DFT results

- ordered SnS0.5Se1.5 (P-1, #2): r2SCAN+D3(BJ) (remark: doubtful) electron effective mass m* 0.35 m_0
- SnHfBa3O7 (I4mm, #107): MS-PBEl electron effective mass m* 0.54 m_0
- Zn3MgSTe3 (Amm2, #38), under uniaxial strain of -1% in the [100] direction: BLYP (remark: doubtful: the differences between the cells may be largely numerical noise or rounding) electron effective mass m* 0.11 m_0
- Rb4Mg2SnSi (Amm2): PBEsol+D3(BJ) (remark: doubtful: the gap is so narrow that the bands may be inverted) electron effective mass m* 0.11 m_0
- Ga2SiSe (I-42d): PBEsol+D3 (remark: doubtful) electron effective mass m* 0.07 m_0
- Ti2Al2O7 (C2/c, #15): TM electron effective mass m* 2.39 m_0
- K2Sb2SSe3 (P1, #1): HSE06 electron effective mass m* 0.45 m_0
- Zr3Sr2O8 (C2/m, #12), under an applied pressure of 4 GPa: r2SCAN+D3(BJ)-ATM electron effective mass m* 1.24 m_0
- Ga4P3Bi (I-42m, #121): GGA-PBEsol electron effective mass m* 0.05 m_0
- CO2-III (Cmce), at 2 GPa: rVV10 electron effective mass m* 0.74 m_0
- AgSb2BiSe6, 2D sheet: LDA electron effective mass m* 0.09 m_0
- SrSnO3 (Imma), +3.6% uniaxial strain along [010], other dimensions held: GGA-PBEsol electron effective mass m* 0.35 m_0